DFT results

Q: What does r²SCAN, an upper bound give for CdBeSe2 in Pna2_1, no. 33?
A: The potential well depth ΔE of the polar state is 205.3 meV/atom and the ferroelectric switching barrier is 205.3 meV/atom.

Task: estimate the r²SCAN+rVV10, an upper bound result for Sc7V9O24 in P1, no. 1.
Answer: potential well depth ΔE of the polar state 135.7 meV/atom